Calculated properties

quartz (silicon(IV) oxide) (space group P3221), complex of a C-on-O substitution and a Li interstitial (C_O–Li_i), total spin moment of 0 μB in the +3 charge state and 1 μB in the +2 charge state by HSE06 (remark: the same atoms are lower as another defect; one charge is never the lowest (negative U); the pair isn't bound at some charges; an unsure charge correction; such barriers missed their lab check, and real ones can be far lower) -> classical thermal barrier for hole capture from the 1D configuration-coordinate model, starting charge state +2 0.00 eV, ΔEb for h⁺ capture (Marcus), initial charge state +2 0.00 eV
ordered Hf0.5Zr0.5O2 (space group Pc), N interstitial (N_i), total spin moment of 1 μB in the -2 charge state and 0 μB in the -3 charge state by HISS (remark: one charge is never the lowest (negative U); the same atoms are lower as another defect; such barriers missed their lab check, and real ones can be far lower) -> ΔEb for electron capture, q = -2 (classical, from potential energy curves along the configuration coordinate) 0.26 eV, non-radiative electron-capture barrier by Marcus theory, starting from charge state -2 0.29 eV